[LAK ΔSCF on r²SCAN geometries] InGaZnO₄ quenched into the amorphous state at 270 K ps⁻¹, Zn atom (neighbours O at 1.91, 1.96, 2.00 and 2.08 Å; nearest metal Zn at 2.89 Å; 2.42 Å from the defect) at an O vacancy (charge +2; the missing O was bonded to 1 In, 1 Ga and 2 Zn; nearest metals In at 2.4 Å, Zn at 2.4 Å, Ga at 2.6 Å, Zn at 3.0 Å and Zn at 3.2 Å) (remark: not checked against measurements; a learned potential made the glass; without the cell's charged background, about 0.2 eV higher per unit of positive charge): core-level Zn 2p binding-energy shift (relative to its element's mean in the defect-free film) = 0.29 eV
[r2SCAN meta-GGA] MnP-type NiSi(010)–B–MnP-type NiSi(010) junction with 7 B atoms per nm², bottom-to-top order, close-packed directions parallel (remark: an idealized interface): mean Bader charge of the interlayer's B atoms = -0.59 e, shortest B-Si distance = 2.05 Å, shortest B-Ni distance = 1.92 Å
[r²SCAN+rVV10] polar Pca2₁ ZrO₂ containing Al on 6.25% of cation sites together with compensating O-site vacancies on 1.56% of O sites, (001) film, biaxial strain ε = -1%, one quasi-random cation arrangement in a Zr₃₀Al₂O₆₃ cell: mean Bader charge of Al = 2.60 e, mean Bader charge of Zr = 2.69 e, mean Bader charge of O = -1.36 e
[RPBE//rev-vdW-DF2] O adatom on Co/Si-terminated CoSi(100) (remark: the same calculation in rev-vdW-DF2 missed its lab check): formation energy (against H2O(g) and H2(g)) = -0.04 eV
[DFT (PBEsol)] monoclinic (P21/c) HfO2 with Co on 9.38% of the cation sites and compensating vacancies on 4.69% of the O sites, stress-free, one quasi-random Hf29Co3O61 cell (remark: not checked against measurements): energy relative to the polar Pca21 phase = -53.1 meV per formula unit
[optB88-vdW//rev-vdW-DF2] reaction Ru(tmm)* → Ru* + tmm* on Ru(0001), tmm: trimethylenemethane (remark: the same calculation in rev-vdW-DF2 missed its lab check): activation barrier from the adsorbed reactant = 0.33 eV
[HSE06 on r²SCAN geometries] a-In–Ga–Zn–O with cation ratio In:Ga:Zn = 1:1:2, O atom (neighbours Ga at 1.81 Å (which has 3 O), In at 2.10 Å (6 O), In at 2.25 Å (6 O); 2.85 Å from the defect) at an O vacancy (charge +1; the missing O was bonded to 1 Ga and 3 Zn; nearest metals Ga at 1.8 Å, Zn at 2.1 Å, Zn at 2.2 Å, Zn at 2.2 Å and In at 2.9 Å) (remark: a learned potential made the glass; it may ionize in a larger cell; this form is never the stable one in HSE06): net s spin on the atom (in its PAW sphere) = 0.006 electrons, net p spin on the atom (in its PAW sphere) = 0.055 electrons
[ωB97X-D3(BJ)] gaseous PhNHMe⁺, doublet, cation of: N-methylaniline: shortest C-H bond length = 1.091 Å, longest C-H bond length = 1.100 Å, shortest N-C bond length = 1.331 Å, longest N-C bond length = 1.460 Å, N-H bond length = 1.013 Å, shortest C-C bond length = 1.375 Å
[DFT (PBEsol)] Y₂Ni₂In in P4/mbm, DFT-r2SCAN optimised crystal structure: mean Fermi velocity = 4.29 ×10⁵ m/s
[r2SCAN meta-GGA] Al in Fm3̄m, Al-site S at the energy barrier top for 1/6[112̄] shear on (111) (remark: not checked against measurements; a lower structure may be missing): segregation energy (on the site nearest the fault plane, negative if bound) = -0.335 eV, change in the fault energy per 1% of sites (estimated for a dilute random solution) = -22.0 mJ/m²
[scalar-relativistic Hartree-Fock] isolated neutral Br–Pb atom pair, lowest state found, impact parameter b = 0, vs. Ecm (remark: not checked against measurements): distance of closest approach (at 300 eV) = 0.967 Å, distance of closest approach (at 1000 eV) = 0.716 Å, distance of closest approach (at 3000 eV) = 0.520 Å
[harmonic transition-state theory on optB88-vdW//rev-vdW-DF2] RhCl₃* + AlI₂* → AlClI₂* + RhCl₂* step on the (110) surface of RhAl with mixed Al/Rh termination (remark: the same calculation in rev-vdW-DF2 missed its lab check on barriers; a pose with a barely broken bond is lower; close to its periodic image, so may depend on the cell's size): log10 of the forward rate constant in s⁻¹ (200 °C, per site at unit coverages) = 9.8, log10 of the forward rate constant in s⁻¹ (300 °C, per site at unit coverages) = 10.2, log10 of the forward rate constant in s⁻¹ (400 °C, per site at unit coverages) = 10.6, log10 of the backward rate constant in s⁻¹ (300 °C, per site at unit coverages) = 1.7